First-principles data

We ran HSE06 on Ga7La8SbO24 [P-1, no. 2] (no spin) and found that its heat of formation is -2.69 eV/atom. We ran derived from HSE06, and from the study of self-trapping (r2SCAN, with the carrier's self-interaction removed), with any spin-orbit correction on TeSO4 [Cc, no. 9] and found that its computed electron polaron level relative to the valence band maximum, with any spin-orbit correction to E_g is 1.26 eV. We ran r2SCAN+rVV10 on HfBaSe3 [P-1, no. 2] and found that its heat of formation is -1.90 eV/atom. When Sc4RhIn3 [P4/mmm] is calculated with r2SCAN, the shear modulus G is 40 GPa and the modulus of elasticity in tension is 104 GPa. We ran r2SCAN+rVV10 on La5NiAu2 [Pbam] and found that its V/N is 28.8 Å³/atom. When Zn11CoY [C2/m, no. 12] is calculated with r2SCAN+rVV10, the mass per unit volume is 7.60 g/cm3, the energy above the convex hull of competing phases is 32 meV per atom, the cohesive energy E_c is 2.34 eV/atom and the density of states at the Fermi energy is 0.36 per eV per atom. When Pd5Te [C2/m] is calculated with RPBE (remark: −2.67 eV on another face), the RPBE-calculated ΔE_ads(O) − ΔE_ads(OOH) is -2.34 eV. When Zr2AlN [P63/mmc] is calculated with r2SCAN+rVV10, the net magnetic moment μ is 0.00 μB/atom. When a dilute Cu solute in Hf5ZrN6 [C2/m] is calculated with r2SCAN, the Cu solution enthalpy is 1.16 eV, the Cu dissolution enthalpy under solute-saturated conditions is 1.16 eV, the change in crystal volume on incorporating a single copper impurity is -1.7 Å³ and the solution enthalpy difference (at saturation minus from the element) is 0.00 eV. We ran HSEsol on BiYCaSe4 [P2/m, no. 10] and found that its V/N is 28.0 Å³/atom. When G-type lanthanum disilicate is calculated with r2SCAN, the mass per unit volume is 4.69 g/cm3, the energy above the convex hull of competing phases is 5 meV per atom and the cohesive energy E_c is 6.86 eV/atom. Experimentally, it has a density of 4.85 g/cm³ (monoclinic). When AlSr3O [P4/mmm, no. 123] is calculated with r2SCAN, the bulk modulus B is 43 GPa. We ran r2SCAN on the (01-12) surface of Zr5SrRa4O15 [R-3m, no. 166] and found that its γ_surf is 1.19 J m-2. We ran r2SCANh on CdHg7Mg8Si16As32 [I-4, no. 82] and found that its V/N is 23.5 Å³/atom. When Pt3Se4 [R-3m] is calculated with r2SCAN+D4, the heat of formation is -0.39 eV/atom. When CaCTeO5 [Pbca] is calculated with r2SCAN, the net magnetic moment μ is 0.00 μB/atom.